First-principles data

| compound | case | theory | remark | result |
|---|---|---|---|---|
| NH2/NH-terminated β-Si3N4(0001) (6.0 and 6.0 nm⁻², respectively) | reaction N-H* + LaCp3 → N-La(C5H5)2* + CpH (first ligand exchange), 1.50 nm² cell | HSE06-D3(BJ)//r²SCAN+rVV10 | r2SCAN+rVV10 missed its lab check on barriers | intrinsic activation energy (adsorbed state to transition state) 1.63 eV; E(TS) − E(separated reactants) 0.29 eV; activation barrier for the reverse reaction, starting from the adsorbed products 0.27 eV; effective activation barrier E_eff (maximum height of any state above any preceding state, desorption included) 1.87 eV |
| (101) face of α-cristobalite (SiO2) bearing 4.9 single silanols (≡Si–OH) per square nanometre | reaction Mg-O-H* + AlMe3 → Mg-O-AlMe2* + CH4 (next cycle's ligand exchange; following O-H* + MgCp2 → O-Mg(C5H5)* + CpH and then O-Mg(C5H5)* + H2O → O-Mg(OH)* + CpH; the grafted Mg is bonded to two O and one OH of the surface), 1.63 nm² cell | HSE06-D3(BJ)//r²SCAN+rVV10 | r2SCAN+rVV10 missed its lab check on barriers; other bonds change too; the reference surface relaxed to a lower form; the starting fragment isn't quite the equation's; the surface rearranged as it relaxed | intrinsic activation energy (adsorbed state to transition state) 1.19 eV |
| F-terminated Si(110) (one F per surface Si atom) | etch step (*Si)(*SiF)SiF2 + HCl(g) → (*Si)SiClF2 + *SiHF (HCl breaking the Si-Si chain bond; once the site has reacted with 1 F2), 1.25 nm² cell | HSE06-D3(BJ)//r²SCAN+rVV10 with a ωB97M-V cluster correction | r2SCAN+rVV10 missed its lab check on barriers | barrier height ΔE‡ above the adsorbed pre-reaction complex 1.93 eV; ΔE‡ measured from the separated reactants 1.68 eV; reverse barrier height 2.16 eV; effective barrier (largest energy rise from an earlier to a later state along the pathway) 1.93 eV |
| clean Ge(111)-2x2, adatom model | reaction SiH3Cl(g) → SiH2Cl* + H* (dissociative adsorption; SiH2Cl goes to the Ge rest atom and H to the Ge adatom) at an adatom and the nearest rest atom (bare Ge and bare Ge), 1.66 nm² cell | RPBE//r²SCAN+rVV10 | r2SCAN+rVV10 missed its lab check on barriers | ΔE‡ (from the adsorbed state) 0.78 eV; apparent barrier referenced to separated reactants 0.97 eV; activation energy of the reverse reaction 0.30 eV; overall reaction barrier, maximum energy rise from any state to a subsequent state 0.97 eV |
| otherwise hydrogen-covered InN(000-1) surface | reaction C2H5* + H* → C2H6(g) (recombinative desorption) at two neighbouring top atoms (N-C2H5 and N-H), H on three top atoms in four, 1.30 nm² cell | rev-vdW-DF2//r²SCAN+rVV10 | r2SCAN+rVV10 missed its lab check on barriers; a spin crossing wasn't calculated; its electronic state is in doubt | barrier height 3.81 eV; Ea,rev (from adsorbed products) 0.17 eV |
| clean Ge(001)-(2×1) apart from the reaction site | reaction H* + Br* → HBr(g) (recombinative desorption) at neighbouring atoms of two dimers in one row (Ge-H and Sn-Br), 2.56 nm² cell | RPBE//r²SCAN+rVV10 | r2SCAN+rVV10 missed its lab check on barriers; no saddle was found | barrier height 1.20 eV |
| F-terminated Si0.5Ge0.5(100)-(2×1) with one F per dimer atom | etch step (*Ge)(*Si)GeF2 + HF(g) → (*Ge)GeF3 + *SiH (HF breaking the Ge-Si back bond; once the site has reacted with 1 F2), at the Ge that starts bonded to F at 1.72, F at 1.78, Si at 2.40 and Ge at 2.43 Å, whose 2.40 Å bond breaks, 1.22 nm² cell | HSE06-D3(BJ)//r²SCAN+rVV10 with a ωB97M-V cluster correction | r2SCAN+rVV10 missed its lab check on barriers; one random arrangement of the alloy | barrier height ΔE‡ above the adsorbed pre-reaction complex 2.24 eV; ΔE‡ measured from the separated reactants 1.77 eV; reverse barrier height 1.98 eV |
| fluorinated α-Al2O3(0001), with 10.2 F per nm² | ligand transfer F* + Al(CH3)3 → CH3* + AlF(CH3)2, which hands CH3 to a top Al atom (originally bonded to 2 O and 2 F; already with 2 CH3 in place of as many F), 1.37 nm² cell | RPBE//r²SCAN+rVV10 | r2SCAN+rVV10 missed its lab check on barriers; a lower path may exist; the barrier may be largely the molecule's release from another site; the starting surface has a lower form | barrier height measured from the adsorbed state 2.20 eV; energy of the TS referenced to the separated reactants 2.21 eV; reverse activation barrier relative to the adsorbed products 0.21 eV |
| six-coordinate site of α-AlF3(01-12) | ligand transfer F* + SnCl4 → Cl* + SnFCl3, which hands Cl to a top Al atom (originally bonded to 6 F), 1.92 nm² cell | RPBE//r²SCAN+rVV10 | r2SCAN+rVV10 missed its lab check on barriers; a higher saddle may lie on the way; a lower path may exist; the saddle may be that of another motion | barrier height measured from the adsorbed state 0.84 eV; energy of the TS referenced to the separated reactants 1.02 eV; reverse activation barrier relative to the adsorbed products 0.97 eV; max_(i<j) (Ej − Ei) along the reaction path, including desorption 1.02 eV |
| CaMgSi2O6 in the amorphous state | reaction Mg-O + NH3 → Mg-NH2 + H-O of one molecule with one Mg-O bond, at the bond with the lowest transition state found | PBE0-D3(BJ) on r²SCAN+rVV10 geometries | barely checked against measurements; a learned potential made the glass; probably about 0.2 eV too low, to judge by coupled cluster on molecules; the search is unsure in glasses with a metal; not counting bonds whose product is barely a minimum | activation energy Ea from the lowest-energy pre-reaction state at the bond 1.32 eV |